First-principles data

According to HSE06, ScKS2O8 (C2/m) has a strong-absorption onset (α = 10 μm⁻¹) of 6.768 eV, a R at 589 nm of 4.972 %, a refractive index n (λ = 589 nm) of 1.574, an extinction coefficient at 589 nm of 0.000, a refractive index n (λ = 193 nm) of 1.873 and an extinction coefficient at 193 nm of 0.003. In the lab, ScKS2O8 (phase not stated) shows a refractive index of 1.528 (single crystal, at 589 nm, in the basal plane, crystals regarded as uniaxial positive).

According to PET-OMat-S (machine-learned potential), Ga2Ag2MgSr (P-3m1, #164) has a c44 of 20.50 GPa, a ν_VRH of 0.280, a longitudinal sound velocity v_l (polycrystalline) of 3.700 km s⁻¹, a polycrystalline transverse sound velocity of 2.046 km s⁻¹ and a Debye temperature from elastic constants of 240.5 K.